Calculated properties

At the MACE-MPA-0 (machine-learned potential) level, the (11-20) surface of HfZrCSb [P-3m1] (5.1 Å film) shows a surface energy of 1.71 J/m2.
At the optB86b-vdW level, the (101) surface of Ta4IrCo [P4/mcc] (9.8 Å film) (remark: doubtful: it includes the strain energy of another functional's geometry) shows a surface energy of 2.94 J/m2.
According to DFT (PBEsol), the (100) face of BaHgAsF [P4/nmm] (d_slab = 6.7 Å) has a surface energy of 0.55 J/m2.
At the DFT (r2SCAN) level, the (001) face of CrPd4 [I4/m] (d_slab = 3.9 Å) (remark: not the ground state) shows a surface energy of 1.73 J/m2.
At the DFT (r2SCAN) level, the (110) face of Sc4TiIn5 [P4/mmm] (d_slab = 6.6 Å) shows a surface energy of 1.09 J/m2.
At the GAM level, the (100) face of MgCu2SiSe4 [I-42m] (d_slab = 11.3 Å) (remark: doubtful: it includes the strain energy of another functional's geometry) shows a surface energy of 0.60 J/m2.
According to PET-OMat-S (machine-learned potential), the (10-10) face of Y3Au5 [P-62m] (d_slab = 18.9 Å) has a surface energy of 1.06 J/m2.
At the hybrid DFT (HSE06) level, the (010) face of UReB4 [Cmmm] (d_slab = 4.6 Å) (remark: doubtful: it includes the strain energy of another functional's geometry) shows a surface energy of 3.00 J/m2.
According to PET-OMat-S (machine-learned potential), the (110) face of Ti2CrRh [P4/mmm] (d_slab = 8.5 Å) has a surface energy of 2.15 J/m2.
According to DFT-LDA, the (001) face of MnCoPt2Ni2 [P2/m] (d_slab = 6.3 Å) (remark: doubtful: it includes the strain energy of another functional's geometry) has a surface energy of 1.83 J/m2.
According to DFT (r2SCAN), the (100) face of CsK2AsO4 [I-42m] (d_slab = 15.9 Å) has a surface energy of 0.37 J/m2.
According to hybrid DFT (HSE06), the (001) face of Ag8Cu [P-1] (d_slab = 6.1 Å) (remark: doubtful: it includes the strain energy of another functional's geometry) has a surface energy of 0.96 J/m2.
At the MACE-MPA-0 (machine-learned potential) level, the (100) face of Ag2CuSnTe4 [I-42m] (d_slab = 15.3 Å) shows a surface energy of 0.36 J/m2.
At the r2SCAN+SOC level, the (100) face of V8W [I4/mmm] (d_slab = 8.9 Å) shows a surface energy of 2.73 J/m2.
According to HISS, the (100) face of YCuBC [P4/nmm] (d_slab = 3.5 Å) (remark: doubtful: it includes the strain energy of another functional's geometry) has a surface energy of 1.89 J/m2.
At the SevenNet-l3i5 (machine-learned potential) level, the (110) face of WPd2Ag [P4/mmm] (d_slab = 7.9 Å) shows a surface energy of 1.15 J/m2.
According to PET-OMat-S (machine-learned potential), the (001) face of V11Co [Immm] (d_slab = 12.3 Å) has a surface energy of 2.66 J/m2.
At the vdW-DF-cx level, the (100) face of Sr2O5I [C2] (d_slab = 4.5 Å) (remark: doubtful: it includes the strain energy of another functional's geometry) shows a surface energy of 1.24 J/m2.
According to DFT (r2SCAN), the (001) face of Li3Ba2NbN4 [C2/c] (d_slab = 14.3 Å) has a surface energy of 0.93 J/m2.
According to DFT (PBEsol), the (11-20) face of ZnHfN2 [P3m1] (d_slab = 6.5 Å) has a surface energy of 1.60 J/m2.
According to DFT (PBEsol), the (010) face of Ti4Mo [P21/m] (d_slab = 8.7 Å) has a surface energy of 2.08 J/m2.
According to DFT (PBEsol), the (110) face of Ti2TaMn [P4/mmm] (d_slab = 16.8 Å) has a surface energy of 2.38 J/m2.
At the DFT (r2SCAN) level, the (010) surface of ScTa2Ru [Immm] (4.5 Å film) shows a surface energy of 2.07 J/m2.
At the AM05 level, the (010) face of Y4AlCl5 [C2/m] (d_slab = 7.5 Å) (remark: doubtful: it includes the strain energy of another functional's geometry) shows a surface energy of 0.68 J/m2.
At the r2SCAN+rVV10 level, the (10-10) face of La3RuIn [P63/mmc] (d_slab = 19.5 Å) shows a surface energy of 0.81 J/m2.
According to hybrid DFT (HSE06), the (101) face of VW4Si3 [I4/mcm] (d_slab = 8.6 Å) (remark: doubtful: it includes the strain energy of another functional's geometry) has a surface energy of 2.61 J/m2.
At the DFT (PBEsol) level, the (100) face of Ir3Ni [I4/mmm] (d_slab = 7.5 Å) shows a surface energy of 3.17 J/m2.
At the MACE-MPA-0 (machine-learned potential) level, the (110) face of KNa2Sb [Fm-3m] (d_slab = 5.4 Å) shows a surface energy of 0.25 J/m2.
At the hybrid DFT (HSE06) level, the (110) surface of Ru3GeSi2 [P4/mmm] (8.3 Å film) (remark: doubtful: it includes the strain energy of another functional's geometry) shows a surface energy of 1.74 J/m2.
At the DFT (PBEsol) level, the (11-20) face of PtCu2 [P-3m1] (d_slab = 8.0 Å) shows a surface energy of 2.11 J/m2.
According to DFT (r2SCAN), the (001) face of TaW2 [C2/m] (d_slab = 6.1 Å) has a surface energy of 3.59 J/m2.
According to SevenNet-l3i5 (machine-learned potential), the (110) face of W3Cr [Fm-3m] (d_slab = 8.7 Å) has a surface energy of 3.49 J/m2.